Computed values

Q: What does r2SCAN give for Mg2NbN3 in C2/c?
A: The heat of formation is -1.22 eV atom⁻¹.

Task: estimate the r2SCAN result for Sc3Ni2Ga9 in Immm.
Answer: heat of formation -0.54 eV atom⁻¹

Task: estimate the r2SCAN result for orthorhombic Mg₂O₄Pt in Imma.
Answer: heat of formation -2.00 eV atom⁻¹

Task: estimate the r2SCAN result for hexagonal MgPb₃ in P6̄m2.
Answer: heat of formation -0.01 eV atom⁻¹

Task: estimate the r2SCAN+rVV10 result for K2Sn2S5 in C2/c.
Answer: heat of formation -0.93 eV atom⁻¹

Task: estimate the r2SCAN result for orthorhombic Hg₂MgTe₃ in Imm2.
Answer: heat of formation -0.48 eV atom⁻¹

Task: estimate the r2SCAN result for hexagonal CSnTiV in P6₃mc.
Answer: heat of formation -0.58 eV atom⁻¹

Task: estimate the r2SCAN+rVV10 result for tetragonal Ga₃K₂ in I4/mmm.
Answer: heat of formation -0.23 eV atom⁻¹

Task: estimate the r2SCANh result for tetragonal CsN₃.
Answer: heat of formation -0.16 eV atom⁻¹
Experimentally, it has a formation enthalpy of -9.92 kJ/mol, or -0.0257 eV/atom.

Task: estimate the r2SCAN result for rhombohedral Al₂Ca₅ in R3̄m.
Answer: heat of formation -0.16 eV atom⁻¹

Task: estimate the HSE06+D3 result for orthorhombic AgAlSSe in I2₁2₁2₁.
Answer: heat of formation -0.79 eV atom⁻¹

Task: estimate the r2SCAN result for trigonal Fe₅Ge in P3̄m1.
Answer: heat of formation -0.06 eV atom⁻¹